Simulation summary

The (001) face of MoSb2O6 [C2/m, no. 12] was studied in r2SCAN+rVV10 (remark: the crystal distorts in a learned potential), where its semilocal electron affinity equals 4.84 eV and its semilocal ionisation energy equals 6.63 eV.

The (10-14) face of DyKTe2 [R-3m, no. 166] was studied in r2SCAN+rVV10 (remark: 4f levels left out), where its semilocal electron affinity equals 3.18 eV and its semilocal ionisation energy equals 4.74 eV.

The (001) surface of SrEr2O4 [Pnma] was studied in r2SCAN+rVV10 (remark: 4f levels left out), where its semilocal electron affinity equals 1.41 eV and its semilocal ionisation energy equals 5.70 eV.

The (0001) face of Ni4MgO8 [R-3m, no. 166] was studied in r2SCAN+U, where its semilocal electron affinity equals 3.72 eV and its semilocal ionisation energy equals 4.50 eV.

The (011) face of YNa5O4 [Immm, no. 71] was studied in r2SCAN+rVV10, where its semilocal electron affinity equals -0.23 eV and its semilocal ionisation energy equals 2.35 eV.

Within DFT (r2SCAN), the (001) surface of GaAl3O6 [P-1] is found to have a semilocal electron affinity of 2.35 eV and a semilocal ionisation energy of 7.00 eV.

The (110) face of SbO5P [C2/c, no. 15] was studied in r2SCAN+rVV10, where its semilocal electron affinity equals 7.47 eV and its semilocal ionisation energy equals 11.20 eV.

The (100) face of double perovskite HoBa2SbO6 was studied in r2SCAN+rVV10 (remark: 4f levels left out), where its semilocal electron affinity equals 0.34 eV and its semilocal ionisation energy equals 5.06 eV.

The (010) face of InO2H [Pmn21, no. 31] was studied in r2SCAN+rVV10 (remark: about 1.2 eV more on a face of like energy), where its semilocal electron affinity equals 2.89 eV and its semilocal ionisation energy equals 5.57 eV.

The (001) face of CdLiBO3 [P-1, no. 2] was studied in r2SCAN+rVV10, where its semilocal electron affinity equals 3.12 eV and its semilocal ionisation energy equals 6.21 eV.

The (102) face of AlInCdTe4 [I-4, no. 82] was studied in r2SCAN+rVV10 (remark: about 0.3 eV more on a face of like energy), where its semilocal electron affinity equals 4.04 eV and its semilocal ionisation energy equals 5.75 eV.

Within r2SCAN+rVV10, the (001) surface of TlNdTe4 [P4/nbm] (remark: 4f levels left out) is found to have a semilocal electron affinity of 3.46 eV and a semilocal ionisation energy of 3.74 eV.

The (100) surface of CdP2 [Pna21] was studied in r2SCAN+rVV10, where its semilocal electron affinity equals 3.24 eV and its semilocal ionisation energy equals 4.82 eV.

The (010) surface of SrNb2O4 [Pbcm] was studied in r2SCAN+rVV10, where its semilocal electron affinity equals 0.95 eV and its semilocal ionisation energy equals 2.25 eV.

The (110) surface of NbCoSn [F-43m] was studied in r2SCAN+rVV10, where its semilocal electron affinity equals 3.68 eV and its semilocal ionisation energy equals 4.85 eV.

The (010) surface of BaAg2SnS4 [I222] was studied in r2SCAN+rVV10, where its semilocal electron affinity equals 4.35 eV and its semilocal ionisation energy equals 5.07 eV.

The (201) face of TaSrO2N [P4/mmm, no. 123] was studied in r2SCAN+rVV10 (remark: about 0.5 eV more on a face of like energy), where its semilocal electron affinity equals 3.62 eV and its semilocal ionisation energy equals 4.38 eV.

Within r2SCAN+rVV10, the (100) face of TlNa5F8 [I-4, no. 82] (remark: from the mean of two faces 0.6 eV apart) is found to have a semilocal electron affinity of 3.73 eV and a semilocal ionisation energy of 7.65 eV.

The (111) surface of BaSrZnWO6 [F-43m] was studied in r2SCAN+rVV10 (remark: from the mean of two faces 0.4 eV apart; about 1.5 eV more on a face of like energy; the crystal distorts in a learned potential), where its semilocal electron affinity equals 1.55 eV and its semilocal ionisation energy equals 4.88 eV.

The (100) face of olivine-type Cd2GeO4 [Pnma, no. 62] was studied in DFT (r2SCAN), where its semilocal electron affinity equals 4.43 eV and its semilocal ionisation energy equals 6.19 eV.

Within r2SCAN+rVV10, the (100) surface of Al2Ge2O7 [P21/c] is found to have a semilocal electron affinity of 4.81 eV and a semilocal ionisation energy of 9.01 eV.

Within r2SCAN+rVV10, the (001) face of GaPSe2S2 [P222, no. 16] is found to have a semilocal electron affinity of 3.83 eV and a semilocal ionisation energy of 5.68 eV.

The (11-20) face of Sr6ScAlB6O18 [R-3, no. 148] was studied in DFT (r2SCAN) (remark: about 2.2 eV more on a face of like energy), where its semilocal electron affinity equals -1.09 eV and its semilocal ionisation energy equals 4.29 eV.

The (001) face of AsSe2 [C2, no. 5] was studied in r2SCAN+rVV10, where its semilocal electron affinity equals 3.97 eV and its semilocal ionisation energy equals 5.27 eV.

Within r2SCAN+rVV10, the (21-34) face of ScY3O6 [R-3, no. 148] is found to have a semilocal electron affinity of 0.44 eV and a semilocal ionisation energy of 5.59 eV.

The (001) face of Y2Ba3O6 [I4/mmm, no. 139] was studied in r2SCAN+rVV10 (remark: edges about 0.4 eV higher on a face of like energy), where its semilocal electron affinity equals 1.48 eV and its semilocal ionisation energy equals 4.43 eV.

Within r2SCAN+rVV10, the (11-20) surface of Mg2ZnAs2 [P3m1] (remark: a learned potential puts a cut that couldn't be used 0.22 J/m² lower) is found to have a semilocal electron affinity of 3.41 eV and a semilocal ionisation energy of 4.37 eV.

Within r2SCAN+rVV10, the (001) face of n = 2 Ruddlesden–Popper Ti2Sr3O7 is found to have a semilocal electron affinity of 1.68 eV and a semilocal ionisation energy of 4.04 eV.

Within r2SCAN+rVV10, the (100) face of spinel Cr2CoO4 (remark: about 0.6 eV less on a face of like energy) is found to have a semilocal electron affinity of 2.79 eV and a semilocal ionisation energy of 4.43 eV.

Within r2SCAN+rVV10, the (100) surface of As2TeSe2 [C2/m] is found to have a semilocal electron affinity of 4.39 eV and a semilocal ionisation energy of 4.91 eV.

The (100) face of Tl2Li2GeTe4 [Fmm2, no. 42] was studied in r2SCAN+rVV10, where its semilocal electron affinity equals 4.01 eV and its semilocal ionisation energy equals 4.76 eV.

Within r2SCAN+rVV10, the (010) face of GaLaOSe2 [Pca21, no. 29] is found to have a semilocal electron affinity of 4.96 eV and a semilocal ionisation energy of 6.89 eV.